gaseous MoO2Cl(OiPr)⁻ (doublet, anion of: chloro(isopropoxo)dioxomolybdenum) was studied in ωB97X-D3(BJ), where its Hirshfeld spin population on the Cl atom equals 0.07 and its Hirshfeld spin population on the isopropoxo ligand equals 0.09.
Within DFT-LDA, rock salt-type Al<sub>0.83</sub>Sc<sub>0.17</sub>N:Y (12.5% of cations) (0 GPa, Al<sub>34</sub>Sc<sub>8</sub>Y<sub>6</sub>N<sub>48</sub> quasirandom supercell, single configuration) (remark: the same calculation in r2SCAN+rVV10 missed its lab check) is found to have an energy relative to the wurtzite phase of 127.8 meV per formula unit.
The band of the antisymmetric Al-N stretch of N bonded to three Al and Si (mixed with the skeletal bend at Al bonded to four N; one mode per cell) at the reacting site after the step SiMe3(NMe2) → SiMe3* + NMe2* on bare AlN(10-10) (0.9 nm² per periodic cell) was studied in rev-vdW-DF2 (remark: not checked against measurements; the product may have lower forms), where its infrared intensity (per cell, field normal to the surface) equals 0.1 km/mol.
Within PBE0-D3(BJ)//ωB97X-D3(BJ), the gas-phase dissociative ionization e⁻ + HfCl3(acac) → HfCl2(acac)⁺ + Cl + 2 e⁻ (acac: acetylacetonato) (remark: not checked against measurements) is found to have a thermochemical threshold energy at 0 K of 10.35 eV.
MoCl<sub>4</sub> on Si-precovered Mo(110) (10.7 Si/nm²) (slab cell with a surface area of 1.12 nm²) was studied in RPBE//rev-vdW-DF2 (remark: the same calculation in rev-vdW-DF2 missed its lab check on clean surfaces; an adsorbed state may be short-lived; it may split as it lands), where its change in adsorption energy from the clean surface (positive if weaker) equals 2.81 eV.
The P<sub>Si</sub>–V<sub>Si</sub> center in 4H-carborundum [P6<sub>3</sub>mc, no. 186] (4H polytype, charge 0, spin 3/2, on the hexagonal site of Si and the quasi-cubic site of Si, about Cs symmetry, nucleus: Si with 4 C at 1.83 to 1.92 Å, 4.92 Å from the atom with the most spin, mean of 2 alike) was studied in HSE06 hybrid DFT, where its net spin on the atom (in its Voronoi cell) equals 0.007 electrons, its net s spin on the atom (in its PAW sphere) equals -0.003 electrons, its net p spin on the atom (in its PAW sphere) equals -0.007 electrons and its net d spin on the atom (in its PAW sphere) equals 0.010 electrons.
Within transition-state theory on ωB97M(2)//PBE0-D3(BJ), the gas-phase reaction Mo(NtBu)2(NMe2)2 → Mo(NtBu)2H(NMe2) + MeN=CH2 (remark: not checked against measurements) is found to have a log10 of the high-pressure rate constant in s⁻¹ (200 °C) of -7.6, a log10 of the high-pressure rate constant in s⁻¹ (300 °C) of -4.0 and a log10 of the high-pressure rate constant in s⁻¹ (400 °C) of -1.5.
Within transition-state theory on r2SCAN+rVV10, the reaction O-H* + Ru(cymene)(chd) → O-Ru(cymene)(chd·H)* (Ru(cymene)(chd) = (1,3-cyclohexadiene)(p-cymene)ruthenium) at a full inhibitor layer of (dimethylamino)trimethylsilane (bound by SiMe3(NMe2) + H* → SiC3H9* + C2H7N; 0.7 per nm²) on methylated amorphous SiO<sub>2</sub> as a model for SiOCH, with 2.8 Si–CH<sub>3</sub> nm⁻² and 1.4 OH nm⁻² (1.45 nm² supercell, gas pressure 10 Pa) (remark: not checked against measurements; from a constrained structure, not a true saddle; one patch of a glass that a learned potential made; the product can fall back, so it assumes a further step that takes 1 s; the slab may have a lower form; with estimated vibrations) is found to have a log10 of the net rate per site in s⁻¹, ignoring competing reactions (150 °C) of -14.5, a log10 of the net rate per site in s⁻¹, ignoring competing reactions (250 °C) of -13.5 and a log10 of the net rate per site in s⁻¹, ignoring competing reactions (350 °C) of -13.9.
an isolated slab with 8 metal-atom layers built from bulk antipolar Pbca ZrO<sub>2</sub> in the (201) orientation (Miller indices referred to a 10.1 × 5.3 × 5.1 Å cell, clean surface) was studied in r2SCAN+rVV10 (remark: not checked against measurements), where its mean bond length in cation layer 1 (counted from the surface, mean of both faces) equals 2.061 Å, its mean bond length in cation layer 2 (counted from the surface, mean of both faces) equals 2.150 Å, its mean bond length in cation layer 3 (counted from the surface, mean of both faces) equals 2.168 Å and its mean bond length in cation layer 4 (counted from the surface, mean of both faces) equals 2.152 Å.
Within r2SCAN meta-GGA, an In atom (neighbours O at 2.12, 2.15, 2.18 and 2.22 Å; nearest metal Zn at 3.06 Å; 1.7 Å from the defect) with the most spin in its sphere at an O vacancy (charge +1; the missing O was bonded to 2 In and 2 Zn; nearest metals In at 1.7 Å, Zn at 2.0 Å, Zn at 2.3 Å, Ga at 3.0 Å and In at 3.1 Å) in amorphous In-Ga-Zn-O (In:Ga:Zn = 1:1:4) (remark: a learned potential made the glass; this form is never the stable one in HSE06) is found to have a net s spin on the atom (in its PAW sphere) of 0.076 electrons, a net p spin on the atom (in its PAW sphere) of 0.066 electrons and a net d spin on the atom (in its PAW sphere) of 0.009 electrons.
Within r2SCAN meta-GGA, the point defect Ir<sub>Si</sub> in cobalt monosilicide [P2<sub>1</sub>3, no. 198] (remark: it's magnetic in only some functionals) is found to have a relaxation volume (216-site supercell) of 8.2 Å³, a distance from the defect atom to the nearest Co atom of 2.50 Å, a Bader charge of the Ir defect atom of -0.94 e and a local magnetic moment of the Ir defect atom along the cell's of 0.14 μB.
gaseous hmds (name: bis(trimethylsilyl)aminyl radical) was studied in r2SCAN-D4//ωB97X-D3(BJ) (remark: this method's mean absolute error is over its lab check's limit), where its adiabatic electron affinity equals 2.45 eV.